Calculated properties

An H on metal at an O vacancy holding one H (charge +1) in InGaZnO4 in a low-density amorphous state at 4.75 g/cm³ was studied in HSE06 on r2SCAN geometries (remark: such values missed their lab check, which had only other elements; a learned potential made the glass; some sites include a lasting rearrangement of the glass), where its arithmetic mean of the ²H C_Q magnitudes at 23 sites equals 0.059 MHz, its ²H nuclear quadrupole coupling constant C_Q (absolute value, minimum over 23 sites) equals 0.029 MHz, its largest ²H NMR quadrupolar coupling magnitude C_Q in a set of 23 sites equals 0.084 MHz, its 1σ width of the distribution of ²H quadrupolar coupling (C_Q) magnitudes over 23 sites equals 0.015 MHz, its size of the quadrupole coupling C_Q of ²H (mean over the 7 sites where it's bonded to 1 In and 1 Ga) equals 0.067 MHz and its size of the quadrupole coupling C_Q of ²H (mean over the 3 sites where it's bonded to 1 In and 1 Zn) equals 0.058 MHz.